orthorhombic Ir5 Ti6 W1 (Cmmm, No. 65) by DFT-r2SCAN -> rigidity modulus 87.9 GPa, Young's modulus (Y) 235 GPa, ν 0.34, crystallographic density D_x 13.3 g/cc, bulk modulus under hydrostatic loading 238 GPa, A_U 0.24
monoclinic Ag1 Pd1 Te4 (C2/m, No. 12) by r2SCAN+rVV10 -> rigidity modulus 21.7 GPa, Young's modulus (Y) 56.9 GPa, ν 0.31, crystallographic density D_x 7.80 g/cc, bulk modulus under hydrostatic loading 48.7 GPa, A_U 1.5
monoclinic Li2 Se6 Ti2 U1 (C2/m, No. 12) by DFT-r2SCAN -> mean energy of the filled selenium 4p states measured from the Fermi level -3.33 eV
SnVS2 (R-3m) by DFT-r2SCAN -> electronic density of states N(E_F) with SO coupling 0.49 per eV per atom
monoclinic Ca2 Ni1 O6 Po1 (P21/c, No. 14) by r2SCAN+U -> electron effective mass along the b axis 0.63 m0, electron effective mass along a direction 5° from the reciprocal axis c* 0.77 m0, m_e* (5° from [100]) 0.89 m0
tetragonal Al3 Pt4 Sc1 Sr2 (P-4m2, No. 115) by DFT-r2SCAN -> real part of the dielectric function at 633 nm -8.8, imaginary dielectric function ε_2(633 nm) 13
tetragonal Co1 Te4 Y5 (I4/m, No. 87) by r2SCAN+rVV10 -> formation energy per atom -1.3 eV/atom
Hf3FeAl3Si2 (P-62m) by DFT-r2SCAN -> rigidity modulus 87.6 GPa, Young's modulus (Y) 217 GPa, ν 0.24, crystallographic density D_x 8.38 g/cc, bulk modulus under hydrostatic loading 139 GPa, A_U 0.42
Sr3Sn4Sb (I4/mcm) by DFT-r2SCAN -> electronic density of states at the Fermi level N(E_F) 0.54 per eV per atom
monoclinic F5 H1 Sn1 (C2/c, No. 15), Mössbauer signal from 119Sn nuclei by r2SCAN+rVV10 -> tin isomer shift referenced to SnO2 or CaSnO3 -0.13 mm/s, Sn Mössbauer ΔE_Q 2.09 mm/s, main component V_zz of the EFG tensor at Sn -24.3 ×10²¹ V/m², EFG asymmetry parameter η at the Sn site 0.48
monoclinic Ca1 P2 S6 (C2/c, No. 15) by DFT-r2SCAN -> electron DOS effective mass 2.9 m0, N_C (300 K) 1.3e+20 cm^-3, spacing of the two lowest CBs 0.12 eV, effective mass of a hole (m*_h) 1.9 m0, hole density-of-states effective mass 2.4 m0, N_V (300 K) 9.3e+19 cm^-3
monoclinic Na2 Np3 Te6 Tl1 (C2/m, No. 12) by r2SCAN+rVV10 shifted to the HSE06 gap -> theoretical absorption onset energy minus bandgap 0.12 eV, energy at which direct absorption first reaches 10 per micrometre 2.02 eV, direct contribution to the absorption coefficient at 589 nm 21 per μm, photovoltaic efficiency limit of a 0.5 μm film from direct optical transitions 27.4 %